Calculated properties

Calculations on gaseous InBr3(NHMe2) (name: tribromo(dimethylamine)indium) with binary-encounter-Bethe (BEB) theory on G0W0 levels//ωB97X-D3(BJ) (remark: not checked against measurements) yield an electron-impact ionization rate coefficient (Maxwellian electrons, kT = 2 eV) of 8.3e-16 m³/s, an electron-impact ionization rate coefficient (Maxwellian electrons, kT = 3 eV) of 6.6e-15 m³/s, an electron-impact ionization rate coefficient (Maxwellian electrons, kT = 5 eV) of 4e-14 m³/s and an electron-impact ionization rate coefficient (Maxwellian electrons, kT = 10 eV) of 1.9e-13 m³/s. Calculations on Si-Ge bond breaking by HF2⁻(aq) in SiGe modeled as a Si(GeH3)(OH)2-GeH3 cluster (extra explicit waters: 4, etchant: 1 M, mechanism: associative) with ωB97M-V/C-PCM//B3LYP-D4 (remark: this method missed its lab check; ωB97M-V's barriers for Ge and SiGe are far above those from measured etch rates) yield a Gibbs energy barrier at 25 °C (largest rise from the reactants or any minimum reached first) of 38.2 kJ/mol and a log10 of the Eyring rate per bond in s⁻¹ (25 °C, 1 mol/L of etchant) of 6.1. Calculations on the protolytic elimination of HCl from BCl2OCH3 + CH3OH to form BCl(OCH3)2 in the gas phase with transition-state theory with Eckart tunneling on PBE0-D3(BJ)//ωB97X-D3(BJ) (remark: the same calculation in ωB97M-V missed its lab check on rates) yield a log10 of the rate constant in cm³ molecule⁻¹ s⁻¹ (100 °C, high-pressure limit) of -17.5, a log10 of the rate constant in cm³ molecule⁻¹ s⁻¹ (200 °C, high-pressure limit) of -17.0, a log10 of the rate constant in cm³ molecule⁻¹ s⁻¹ (300 °C, high-pressure limit) of -16.5 and a log10 of the rate constant in cm³ molecule⁻¹ s⁻¹ (400 °C, high-pressure limit) of -16.2. Calculations on one impact of a neutral 25 eV Kr atom on bare Ru(0001) (incident along the normal, on a line that passes 0.77 Å from Ru at the top and 1.30 Å from Ru 2.0 Å below the top, slab at 0 K, at the moment of the greatest force on the projectile) with PBEsol on r2SCAN geometries (remark: not checked against measurements; one trajectory, not a mean) yield a potential energy (relative to the slab at rest and the projectile far away) of 12.09 eV. Calculations on an O atom (bonded to 3 In; 2.72 Å from the defect) at an O vacancy (charge 0; the missing O was bonded to 3 In and 1 Zn; nearest metals In at 2.1 Å, Zn at 2.1 Å, In at 2.1 Å, In at 2.4 Å and In at 3.8 Å) in a-InZnO (In:Zn = 5:1) with LAK on r2SCAN geometries (remark: such values missed their lab check; a learned potential made the glass; it may ionize in a larger cell; the sign means little, as η is near 1) yield a quadrupole coupling C_Q of ¹⁷O of 1.36 MHz. Calculations on an O vacancy with added H and Cl near the interface of Si4O5N2 on Si(001) (0.3 Å into the amorphous Si4O5N2 from interface 1) with HISS (remark: one site in one model; one charge is only metastable; its depth differs with its charge; the same calculation in HSE06 missed its lab check) yield a transition level above valence band of Si (+2/0) of -0.72 eV and a transition level above valence band of Si (+1/0) of -1.15 eV. With r2SCAN+rVV10//rev-vdW-DF2, we obtain for the reaction Al(CH3)3* → Al(CH3)2* + CH3* on Al-terminated γ-TiAl(110) precovered with 17.5 Al per nm² (A = 1.37 nm²) (remark: the same calculation in rev-vdW-DF2 missed its lab check on clean surfaces' barriers; the slab's lower magnetic state isn't used) an energy of the transition state relative to the gas-phase reactant of -0.87 eV and an energy of the transition state less that on the clean surface, both relative to the gas of 0.30 eV. Calculations on the reaction O-H* + O-SiH3* → (O)2SiH2* + H2 (later ligand exchange; following O-H* + SiH3(NiPr2) → O-SiH3* + HNiPr2; the grafted Si is bonded to one O of the surface) on dimerized silicon (100)-(2×1) whose dimers each carry one hydrogen atom and one OH group, the latter always on the same side of the row (simulation cell of area 1.18 nm²) with HSE06-D3(BJ)//r2SCAN+rVV10 with a ωB97M-V cluster correction (remark: r2SCAN+rVV10 missed its lab check on barriers; may be largely strain) yield an activation barrier of 1.76 eV and a reverse barrier (from the adsorbed products) of 2.39 eV. With ωB97X-D3(BJ), we obtain for the reactant complex (RC) for the ligand-exchange reaction Hf(CH3O)4 + Zn(C2H5)2 → Hf(C2H5)(CH3O)3 + Zn(C2H5)(CH3O) in the gas phase (spin multiplicity 1) an entropy at 298 K and 1 bar relative to the separated reactants of -185.2 J/(mol K) and a total Hirshfeld charge on the first reactant's atoms of 0.08 e. Calculations on Zn on Al's site next to a vacancy of Al in alpha-Al2O3 (R-3c) (in its lowest form at each charge) with DFT (r2SCAN) (remark: the spin is unsure; not checked against measurements) yield a transition level above valence band (-1/-2) of 1.17 eV, a pressure coefficient of the transition level's height above the valence band (-1/-2) of 6 meV/GPa and a pressure coefficient of the transition level's depth below the conduction band (-1/-2) of 44 meV/GPa. With r2SCAN+rVV10, we obtain for an F atom (bonded to W, and to Ge of the surface) of intact adsorbed WF6 on Ge(100)-p(2×2) (clean, buckled dimers) (adsorbate coverage of 0.78 per nm²) (remark: partly dissociated, with a bond stretched by over 18%) a bond length F-W of 2.24 Å, a bond length F-Ge (to the surface) of 1.90 Å and a height above the adsorbate-free surface's top heavy atom of 1.2 Å. With LC-ωPBE-D3(BJ)/SMD//B3LYP-D4, we obtain for the aqueous cleavage of the In-O bond of In(OH)2(H2O)-OSn(OH)3 (a cluster model of an oxide of In, Ga, Zn or Sn, such as IGZO or ITO) by F⁻ (3 further explicit waters, etchant at 1 mol/L, a path on which the metal first binds the new group) (remark: this method missed its lab check; the metal has fewer neighbors than in many solids, so may react far more easily than its film; the metal may hold too few waters; ωB97M-V's barriers on metals are below measured ones; forms with a further bridge, which can be much lower, were left out) a Gibbs energy barrier at 25 °C (largest rise from the reactants or any minimum reached first) of 39.3 kJ/mol and a log10 of the Eyring rate per bond in s⁻¹ (25 °C, 1 mol/L of etchant) of 5.9. Calculations on (CH3)2NNH2(a) → N(CH3)2(a) + NH2(a) on the platinum (111) surface with rev-vdW-DF2 (remark: not checked against measurements) yield a reaction energy (each species adsorbed separately) of -0.33 eV. With hybrid DFT (HSE06), we obtain for a pair made of a Hf-for-Al substitution and a N vacancy in AlN (aluminum nitride) (charge q = 0, electron spin 1, symmetry ≈ Cs) a net spin on all the Al atoms of 0.84 electrons, a net spin on all the Hf atoms of 0.68 electrons and a net spin on all the N atoms of 0.47 electrons. With r2SCAN molecular dynamics, we obtain for one impact of a neutral 25 eV He atom on uncovered W(100) substrate (normal incidence, impact parameters 1.45 Å to top-layer W and 1.35 Å to W at depth 1.5 Å, slab at 0 K, depth measured from the topmost host atom, positive inward) (remark: one trajectory, not a mean) a distance from the projectile to its nearest atom (at 409.5 fs) of 1.80 Å. With r2SCAN ΔSCF on HSE06 geometries, we obtain for an O atom (bonded to 2 Zn at 1.92 to 2.20 Å and 2 In at 2.19 Å; 2.5 Å from the defect's centre; 3.2 Å into the amorphous In3GaZn2O8 from the interface) at an O vacancy (charge +2; 5.2 Å into the amorphous In3GaZn2O8 from the interface) in a stack of Al2O3 on In3GaZn2O8 (both amorphous) (remark: atoms' shifts narrowly missed their lab check; one small model of the interface; includes a wider rearrangement of the stack) a core-level O 1s binding-energy shift (relative to the mean line inside the amorphous In3GaZn2O8 without the defect) of 0.50 eV. Calculations on an O vacancy close to the interface of a HfO2/SiO2 gate stack on Si0.5Ge0.5(001) biaxially strained to match Si (0.3 Å into the Si0.5Ge0.5 from interface 1, the upper (001) face of Si0.5Ge0.5 against SiO2, total charge 0, reaction: Si-Si + HF → Si-F + H-Si) with HISS + transition-state theory with a kT/h prefactor (remark: one path at one site in one model; an end point may not be fully relaxed; more than one step, with one saddle converged; not checked against measurements) yield a log10 of the zero-point-corrected forward rate per second (at 125 °C) of -0.5, a log10 of the zero-point-corrected forward rate per second (at 400 °C) of 5.2, a log10 of the zero-point-corrected reverse rate per second (at 125 °C) of -10.9 and a log10 of the zero-point-corrected reverse rate per second (at 400 °C) of -0.9. With r2SCAN with half a core hole, we obtain for an O atom (neighbours Ga at 1.79 Å (which has 4 O), Zn at 1.96 Å (4 O), Zn at 1.99 Å (4 O)) in a-GaZnO (Ga:Zn = 1:1) (sample 4, generated by quenching, no defect introduced, smeared by 1 eV, energy axis anchored to the peak position measured for ZnO) (remark: not checked against measurements; a learned potential made the glass) a peak cross-section of the O K-edge absorption (1st of 3 peaks) of 1.06 Mb, a peak cross-section of the O K-edge absorption (2nd of 3 peaks) of 1.06 Mb and a peak cross-section of the O K-edge absorption (3rd of 3 peaks) of 0.49 Mb. Calculations on an O atom (bonded to 2 In and 2 Zn; 3.81 Å from the defect) at an O vacancy (charge +2; the missing O was bonded to 2 In, 1 Ga and 1 Zn; nearest metals In at 2.4 Å, In at 2.5 Å, Ga at 2.6 Å, Zn at 2.9 Å and Zn at 3.0 Å) in amorphous In-Ga-Zn oxide (In:Ga:Zn = 3:2:1) with DFT (r2SCAN) (remark: not checked against measurements; a learned potential made the glass; without the cell's charged background, about 0.2 eV higher per unit of positive charge; with the core hole its sign may differ) yield an initial-state O 1s binding-energy shift (relative to its element's mean in the defect-free film) of -0.09 eV and an initial-state O 1s binding-energy shift (relative to the same atom without the defect) of 0.23 eV. Calculations on the reaction C2H4* → 2 CH2* on Si-terminated PtSi(011) (axes b < a < c) precovered with 15.8 Si per nm² (A = 1.58 nm²) with harmonic transition-state theory on RPBE//rev-vdW-DF2 (remark: the barrier may be too high, as the path starts above the reactants' lowest state; the surface itself rearranges; the search may have missed a lower arrangement of the layer) yield a log10 of the backward rate constant in s⁻¹ (300 °C, per site at unit coverages) of -4.8 and a log10 of the reaction probability per collision from the gas (300 °C) of -14.3. With DFT (r2SCAN), we obtain for an extra He atom in amorphous Ti37Al27C36 (in one cell, at the highest saddle of the easiest endless path, with nearby atoms Ti 1.80, Al 2.16, Al 2.36 Å away, without zero-point energy) (remark: not checked against measurements; for H in metallic glasses such barriers are mostly above the measured ones; a learned potential made the glass) an activation energy of permeation (per atom, from He gas) of 2.93 eV and an activation energy of diffusion of 1.35 eV. Calculations on an ordered alloy formed by replacing 1 out of every 8 In atoms with Cd in InP (indium phosphide) (F-43m, #216) (electrically neutral F-43m cell of In7CdP8, tensile test along [111], fully relaxed apart from the imposed strain) with RPBE yield a true tensile stress (at 15% tensile strain) of 9.27 GPa and a true tensile stress (at 17.5% tensile strain) of 9.08 GPa. Calculations on Sn migration by the interstitial mechanism in WSi2 (I4/mmm) with optB86b-vdW on r2SCAN geometries (remark: not checked against measurements) yield a migration barrier (within the (001) plane) of 2.59 eV and a upper bound on the migration barrier (in all three dimensions) of 3.82 eV. Calculations on an O atom (bonded to 1 Ga and 2 Zn at 1.86 to 1.89 Å) in amorphous oxide with a metal composition of In:Ga:Zn = 1:3:6 (non-defective cell, melt-quench realization 8) with LAK on r2SCAN geometries (remark: such values missed their lab check; a learned potential made the glass) yield a quadrupole coupling C_Q of ¹⁷O of 4.68 MHz. With a collision-limit estimate on ωB97M-V//PBE0-D3(BJ), we obtain for the gas-phase reaction [ZnH(OMe)]2 → 2 ZnH(OMe) (remark: not checked against measurements) a log10 of an upper bound on the high-pressure rate constant in s⁻¹ (200 °C) of -0.1, a log10 of an upper bound on the high-pressure rate constant in s⁻¹ (300 °C) of 3.1 and a log10 of an upper bound on the high-pressure rate constant in s⁻¹ (400 °C) of 5.3. With harmonic transition-state theory on optB88-vdW//rev-vdW-DF2, we obtain for dissociation of adsorbed SiH3Cl into SiH3* and Cl* on the Ni/Si-terminated (111) surface of NiSi at a Cp precoverage of 1.9 nm⁻² (A = 1.54 nm²) (remark: the same calculation in rev-vdW-DF2 missed its lab check on clean surfaces' barriers) a log10 of the backward rate constant in s⁻¹ (300 °C, per site at unit coverages) of -3.1 and a log10 of the reaction probability per collision from the gas (300 °C, if the layer doesn't block it) of -1.7. With harmonic transition-state theory on r2SCAN+rVV10//rev-vdW-DF2, we obtain for CHOH* dissociation into CH* + OH* on the silicon-terminated (210) surface of HfSi (b < c < a setting) (remark: the same calculation in rev-vdW-DF2 missed its lab check on barriers) a log10 of the forward rate constant in s⁻¹ (200 °C) of 11.0, a log10 of the forward rate constant in s⁻¹ (300 °C) of 11.4, a log10 of the forward rate constant in s⁻¹ (400 °C) of 11.7 and a log10 of the backward rate constant in s⁻¹ (300 °C, per site at unit coverages) of -2.9. With HSE06 on r2SCAN geometries, we obtain for a Zn atom (bonded to 4 O and 1 H; to 4 O without the defect; 1.88 Å from the defect) at an O vacancy with one H 2.1 Å away (charge -1; as H on metal; the missing O was bonded to 1 Ga and 3 Zn; the metals nearest to the vacant site are Ga at 1.7 Å, Zn at 1.8 Å, Zn at 2.0 Å, Zn at 2.6 Å and Zn at 2.7 Å) in InGaZnO4 quenched into the amorphous state at 270 K ps⁻¹ (remark: such values missed their lab check; a learned potential made the glass; it may ionize in a larger cell; metals trap two of the electrons, and in HSE06 such forms are almost never as stable as charge +1; includes a lasting rearrangement of the glass) a quadrupole coupling C_Q of ⁶⁷Zn of -21.9 MHz. Calculations on a single Ti adatom on a MoSe2 monolayer (no reaction with the surface) with r2SCAN+rVV10 (remark: this method missed its lab check) yield a binding energy against the free atom (positive if bound) of 1.97 eV. Calculations on gaseous WCp (name: (cyclopentadienyl)tungsten) with ωB97M-V//ωB97X-D3(BJ) (remark: a ground state's spin is unsure; a structure keeps a stray imaginary mode) yield an adiabatic electron affinity of 0.80 eV. Calculations on Zr–N bond cleavage in Zr(OH)3-NHZr(OH)3 (a cluster model of an oxidized zirconium nitride surface) by OH⁻ in aqueous solution (extra explicit H2O: 3, etchant: 1 mol/L, reaction type: hydrolysis) with PBE0-D3(BJ)/SMD//B3LYP-D4 (remark: this method missed its lab check; the change with temperature is unreliable; the metal has fewer neighbors than in many solids, so may react far more easily than its film; the metal may hold too few waters; ωB97M-V's barriers on metals are below measured ones; forms with a further bridge, which can be much lower, were left out) yield a log10 of the Eyring rate per bond in s⁻¹ (80 °C, 1 mol/L of etchant) of 5.2. Calculations on Pt in place of one Si atom 3.4 Å below the Si/Ti-terminated TiSi(210) surface (axes b < c < a) with RPBE on rescaled rev-vdW-DF2 geometries (remark: the same calculation in rev-vdW-DF2 missed its lab check on pure metals) yield a substitution energy (Pt taken from solid Pt, Si returned to solid Si) of 0.31 eV and a segregation energy (from the like site 5.0 Å deep, negative if this site is favored) of -0.05 eV.